Computed values

the gas-phase reaction GeCl2(OH)2 → GeCl(OH)2 + Cl was studied in r2SCAN-D4//PBE0-D3(BJ), where its DH_298 (bond dissociation enthalpy) equals 378.7 kJ/mol. Within ωB97M-V//PBE0-D3(BJ), the gas-phase reaction SnH3(NEtMe) → SnH2(NEtMe) + H is found to have a DH_298 (bond dissociation enthalpy) of 298.1 kJ/mol, a ΔG (298 K, 1 bar) of 264 kJ/mol, a ΔG (500 K, 1 bar) of 240 kJ/mol and a ΔG (700 K, 1 bar) of 215 kJ/mol. Within ωB97M(2)//PBE0-D3(BJ), the gas-phase reaction Te(SiMe3)Cl → TeCl + SiMe3 (remark: spin-orbit coupling is treated only roughly) is found to have a DH_298 (bond dissociation enthalpy) of 283.4 kJ/mol. Within ωB97M(2)//PBE0-D3(BJ), the gas-phase reaction SiH3(GeH3) → SiH3 + GeH3 is found to have a DH_298 (bond dissociation enthalpy) of 308.2 kJ/mol. Within ωB97M(2)//PBE0-D3(BJ), the gas-phase reaction Zr(MeCp)H3 → Zr(MeCp)H2 + H (remark: not checked against measurements) is found to have a DH_298 (bond dissociation enthalpy) of 308.0 kJ/mol. the gas-phase reaction Zn(CH2tBu)Cl → ZnCl + CH2tBu was studied in CCSD(T)//PBE0-D3(BJ) (remark: the same calculation in ωB97M-V missed its lab check), where its DH_298 (bond dissociation enthalpy) equals 323.2 kJ/mol. the gas-phase reaction Ru(CO)4(SMe2) → Ru(CO)3(SMe2) + CO was studied in ωB97M-V//PBE0-D3(BJ) (remark: this method missed its lab check), where its DH_298 (bond dissociation enthalpy) equals 113.0 kJ/mol, its ΔG (298 K, 1 bar) equals 68 kJ/mol, its ΔG (500 K, 1 bar) equals 36 kJ/mol and its ΔG (700 K, 1 bar) equals 4 kJ/mol. the gas-phase reaction MnCp(CO)2(NCMe) → MnCp(CO)2 + MeCN (NCMe: acetonitrile) was studied in CCSD(T)//PBE0-D3(BJ) (remark: a ground state's spin is unsure), where its DH_298 (bond dissociation enthalpy) equals 141.6 kJ/mol. Within ωB97M-V//PBE0-D3(BJ), the gas-phase reaction TeMeBr → TeMe + Br (remark: spin-orbit coupling is treated only roughly) is found to have a DH_298 (bond dissociation enthalpy) of 200.8 kJ/mol, a ΔG (298 K, 1 bar) of 167 kJ/mol, a ΔG (500 K, 1 bar) of 144 kJ/mol and a ΔG (700 K, 1 bar) of 121 kJ/mol. Within PBE0-D3(BJ), the gas-phase reaction AgCl → Ag + Cl is found to have a DH_298 (bond dissociation enthalpy) of 305.4 kJ/mol and a reaction entropy at a temperature of 298 K and a pressure of 1 bar of 92 J/(mol K). the gas-phase reaction MgPh2 → MgPh + Ph was studied in ωB97M-V//PBE0-D3(BJ) (remark: not checked against measurements), where its DH_298 (bond dissociation enthalpy) equals 310.5 kJ/mol, its ΔG (298 K, 1 bar) equals 260 kJ/mol, its ΔG (500 K, 1 bar) equals 223 kJ/mol and its ΔG (700 K, 1 bar) equals 187 kJ/mol. Within ωB97M-V//PBE0-D3(BJ), the gas-phase reaction Pt(tfac)2 → Pt(tfac) + tfac (tfac: trifluoroacetylacetonato) (remark: not checked against measurements) is found to have a DH_298 (bond dissociation enthalpy) of 454.9 kJ/mol, a ΔG (298 K, 1 bar) of 382 kJ/mol, a ΔG (500 K, 1 bar) of 331 kJ/mol and a ΔG (700 K, 1 bar) of 280 kJ/mol.